Calculated properties

According to HSE06 hybrid DFT, O interstitial near SiO2 on polar-face 4H-SiC (3.9 Å into the amorphous SiO2 from interface 2, the C face, (000-1), of 4H-SiC against SiO2, bonded to 2 Si at charge 0, bonded to 2 Si at charge -2) (remark: one site in one model; its rebonding leaves an atom further out short of a bond; the defect moves or rebonds away from this site; this method missed its lab check) has a mass-weighted displacement ΔQ between the charge states (0/-1) of 1.6 amu^½ Å.
According to PBEsol on HSE06 geometries, a Ge atom occupying an Al lattice site next to a Zr atom occupying an Al lattice site in aluminum nitride (AlN) (charge -1, spin 1/2, about Cs symmetry, nucleus: Zr with 4 N at 2.01 to 2.28 Å and 1 Ge at 2.60 Å, part of the defect and with the most spin) (remark: not checked against measurements) has a quadrupole coupling eQVzz/h of ⁹¹Zr of 39.4 MHz.
At the ωB97X-D3(BJ) level, the transition structure for formation of SnH4 and AlH2(CH3) via gas-phase ligand exchange of SnH3(CH3) with AlH3 (singlet path) shows a magnitude of the imaginary frequency of 277 cm-1, a Sn-Al distance (additional bond between the two reactants) of 2.84 Å, a Sn-Al Mayer bond order (additional bond between the two reactants) of 0.27 and a total Hirshfeld charge on the first reactant's atoms of 0.14 e.
According to HSE06 on r2SCAN geometries, an O atom (bonded to 3 In and 1 Zn; 2.95 Å from the defect) at interstitial H (charge -1; as a hydroxyl; nearest metals In at 2.5 Å, In at 2.6 Å, In at 2.8 Å, In at 2.9 Å and In at 3.3 Å) in a-InZnO (In:Zn = 1:2) (remark: such values missed their lab check; a learned potential made the glass; metals trap two of the electrons, and in HSE06 such forms are almost never as stable as charge +1; includes a lasting rearrangement of the glass) has a quadrupole coupling C_Q of ¹⁷O of -2.25 MHz.
At the r2SCAN molecular dynamics level, the W recoil in tungsten diselenide (WSe2) (2H polytype, bonded to 6 Se, 150-atom cell at 0 K, at r2SCAN+rVV10's lattice, kicked about 3° off the line of one of its bonds, away from that neighbour, 42° from pointing at a bonded neighbour, 47° from the c axis, on a line that passes 1.4 Å from the Se atom 3.9 Å ahead) (remark: not checked against measurements) shows a threshold displacement energy (for any lasting damage) of 23.7 eV and a threshold displacement energy (for a Frenkel pair, not necessarily of the struck atom) of 23.7 eV.
At the PBEsol with a finer k-mesh on r2SCAN+rVV10 geometries level, (001)-oriented polar orthorhombic Hf0.5Zr0.5O2 (space group Pca2_1) between short-circuited titanium-terminated TiN(111) electrodes (8 cation planes thick, ordered alloy, rock-salt TiN strained to fit the film, abrupt single-domain model, polarization counted from cubic fluorite, with Sc in place of all the outermost cations and 1/2 O removed for each outermost cation at its top interface) (remark: not checked against measurements) shows an energy difference between the polarities (polarized up minus down) of -0.49 J/m².
At the r2SCAN+rVV10//rev-vdW-DF2 level, CH2CHCH* → C2H2* + CH2* on Al-terminated Ni2Al3(10-11) (remark: not checked against measurements) shows a reaction energy (each species adsorbed separately) of -0.36 eV.
According to rev-vdW-DF2//r2SCAN+rVV10, CO adsorbed on fluorinated bixbyite Y2O3(111), with 9.3 F per nm² (coverage 0.52 per nm², intact) (remark: not checked against measurements; one of several forms of this termination) has an adsorption energy (negative if bound) of -0.34 eV.